According to r2SCAN+rVV10, the reaction Hf(NMe2)4 → C8H23HfN4* + H* (by C-H scission, with the H going to the surface's N; Hf(NMe2)4 = tetrakis(dimethylamido)hafnium) on pristine (100) surface of TiN (lateral cell area: 1.16 nm²) (remark: crowded by its periodic images) has a transition-state Bader charge of the reacting Ti atom of 1.82 e, a transition-state Bader charge of the reacting N atom of -1.72 e, a transition-state Bader charge of the reacting C atom of -0.09 e and a transition-state Bader charge of the reacting H atom of 0.36 e.

According to ωB97M-V/SMD//B3LYP-D4, the intermediate minimum on the reaction profile for Si–O scission by HF2⁻ in the water-solvated SiO2 model cluster Si(OH)3-OSi(OH)3 (1 further explicit water, etchant at 1 mol/L, associative path; at this point: adduct) has a WBI of the Si–O bond to the leaving group of 0.66, a net atomic charge of the silicon centre from intrinsic atomic orbitals of 1.91 e, an IAO atomic charge on the departing O atom of -1.03 e and a new-bond Si–F Wiberg index of 0.46.

According to ωB97M-V/SMD//B3LYP-D4 with 12 explicit outer waters and a learned potential's vibrations, the aqueous conversion of [Cu(C2H3O2)2]⁻ (linear, singlet, ligand bound by 2 carboxyl O) to [Cu(C2H3O2)2(H2O)2]⁻ (tetrahedral, singlet, ligand bound by 2 carboxyl O) (balanced by liquid water; ligand, in any protonation state: acetate) (remark: not checked against measurements; unsure by about 10 kJ/mol) has a standard free energy change ΔG° at 25 °C of 1.0 kJ mol⁻¹.

According to PBEsol, indium and tantalum co-doped ZrO2, monoclinic P21/c polymorph, 12.5% and 12.5% of cation sites respectively (0 GPa, Zr24In4Ta4O64 quasirandom supercell, single configuration) (remark: not checked against measurements) has a total energy difference with respect to the polar Pca2_1 polymorph of -40.9 meV per formula unit.

According to HSE06-D3(BJ)//r2SCAN+rVV10, the reaction Al(NH3)* + NH3(g) → Al(NH3)2* at the added Al atom (originally bonded to 5 F) on α-AlF3(01-12) with one added AlF3 unit (1.92 nm² cell) (remark: not checked against measurements; a state may be metastable) has a ligand-uptake reaction energy of -1.75 eV.

At the transition-state theory with Eckart tunneling on PW6B95-D3(BJ)//ωB97X-D3(BJ) level, the homogeneous gas-phase protolytic reaction between GeH4 and CH3OH producing GeH3OCH3 and H2 (remark: the same calculation in ωB97M-V missed its lab check on rates) shows a log₁₀ of the rate coefficient in cm³ molecule⁻¹ s⁻¹ at 100 °C in the high-pressure limit of -36.9, a log₁₀ of the rate coefficient in cm³ molecule⁻¹ s⁻¹ at 200 °C in the high-pressure limit of -31.8, a log₁₀ of the rate coefficient in cm³ molecule⁻¹ s⁻¹ at 300 °C in the high-pressure limit of -28.4 and a log₁₀ of the rate coefficient in cm³ molecule⁻¹ s⁻¹ at 400 °C in the high-pressure limit of -26.0.

At the HSE06 at r2SCAN's lattice level, the aluminum–gallium complex (Al_Si–Ga_Si) in α-quartz O2Si (charge -1, C1 symmetry, atom: the defect's Al, with 4 O as neighbours) shows a highest single-atom vibrational wavenumber with all other atoms frozen of 625 cm^-1.

According to transition-state theory on optB88-vdW//r2SCAN+rVV10, the reaction MoOCl4 → MoOCl3* + Cl* at a full inhibitor layer of butanethiol (bound by BuSH → C4H9S* + ½ H2; 5.9 per nm²), less one molecule per cell, on bare (110) face of molybdenum (A = 1.54 nm², P = 10 Pa) (remark: not checked against measurements; an unconfirmed saddle; its electronic state is in doubt; the inhibitors move aside, over an unknown barrier; the product can fall back, so it assumes a further step that takes 1 s; with estimated vibrations) has a log10(r_net / s⁻¹) per site at 250 °C, competing reactions neglected of 0.9, a log10(r_net / s⁻¹) per site at 400 °C, competing reactions neglected of 0.7 and a log10(r_net / s⁻¹) per site at 550 °C, competing reactions neglected of 0.6.